tetragonal CoNi2Cu(110) slab (No. 123), 5.2 Å film by EAM (force field) => E_surf 1.82 J/m^2
orthorhombic Mg8Au3Bi2 (No. 65) by DFT (PBEsol) => calculated band gap 0.00 eV
monoclinic BiSeI (No. 11), two-dimensional crystal, 3 layers by TASK => ionization potential 6.36 eV; vs measured: BiSeI (Pnma): ionisation energy 6.3 eV (approximate; BiOI contamination observed on sample surface)
monoclinic LiYbW2O8 (No. 13), point defect N_O (site 1 of 4), 1 in 32 by DFT (r2SCAN) => electronic DOS in a window of about ±0.4 eV centered on the Fermi energy 0.114 states/eV per atom
CrAlF6 (R-3), (11-20) surface, 9.9 Å film by DFT (PBEsol) => electron affinity χ 6.48 eV
Cu5Au3In (Imm2) by HISS => calculated band gap 0.00 eV
Nb6SnS8 (P-3), Cl substituting for S (4-fold site), 1 in 24 by DFT (r2SCAN) => ΔE_sub 0.66 eV
orthorhombic Mg6ZnGa (No. 69), point defect In_Mg (next to 2 Ga, 8 Mg and 2 Zn), 1 in 24 by DFT (r2SCAN) => unit-cell edge length a 6.379 Å, lattice constant b 8.244 Å, c 12.36 Å, mean dopant–neighbour distance over the 12 closest atoms 3.085 Å, change in average atomic volume 0.450 %
tetragonal Ti2IrRh9 (No. 123), point defect V_Ir^0, 48-atom cell, from the pure elements by r2SCAN+SOC (remark: doubtful: it includes the strain energy of another functional's geometry) => defect formation energy 1.50 eV
orthorhombic PdAg3 (No. 59) by PET-OMat-S (machine-learned potential) => average volume per atom 17.1 Å³ per atom
rhombohedral MgY2CoO6(11-20) slab (No. 148), 5.4 Å film by DFT (r2SCAN) (remark: doubtful: the reference from which the result counts may be unsound) => E_surf 1.18 J/m^2
MgCd2STe2 (Cm), Se substituting for Te (next to 2 Cd and 2 Mg), 1 in 12 by hybrid DFT (HSE06) => calculated widest gap in the density of states around EF 1.865 eV, calculated HOMO-LUMO gap 1.865 eV
monoclinic HfZr2MoC4 (No. 12) by DFT (PBEsol) => softest optical mode frequency at q = 0 (negative if unstable) 135.4 cm-1
rhombohedral Ti8Ta6Al (No. 148) by hybrid DFT (HSE06) (remark: doubtful: it includes the strain energy of another functional's geometry) => formation enthalpy 0.02 eV per atom
monoclinic ordered GaAs0.25Sb0.75 (No. 8), point defect Al_Ga (site 2 of 6), 6.25% Al by HSEsol => calculated widest gap in the density of states around EF 0.827 eV, calculated HOMO-LUMO gap 0.827 eV; vs measured: undoped GaAs0.25Sb0.75 (alloy, F-43m): band gap 0.68 eV (polycrystal, 300 K, optical)
NbRhCuIn (F-43m), (110) surface, 11.1 Å film by r2SCAN+rVV10 => E_surf 2.06 J/m^2